DFT results

| compound | symmetry | functional | result |
|---|---|---|---|
| RhSbO₄ | #30 | DFT (r2SCAN) | O 2p PDOS per atom integrated over occupied states 5.0; occupied O 2p band center relative to the valence band maximum -4.81 eV |
| ZrTi2Se4 | C2/m | hybrid DFT (HSE06) | theoretical energy gap 0.00 eV |
| ordered SrZn₂Sn₀.₅Ge₁.₅ | #115 | DFT (r2SCAN) | plasma frequency ω_p 4.82 eV; root-mean-square Fermi velocity 10.5 ×10⁵ m/s; product of resistivity and mean free path 24.2 ×10⁻¹⁶ Ω m²; lowest free-carrier plasma energy 1.23 eV; largest principal plasma frequency 5.84 eV; ρλ along the most favorable axis 16.8 ×10⁻¹⁶ Ω m² |
| ZnPdF₄ | #15 | DFT (r2SCAN) | linear pressure coefficient of E_g 14.9 meV/GPa; theoretical dE_g/d ln V -1.40 eV; d ln μ/d ln V of the magnetic moment μ 0.01; K 93.8 GPa |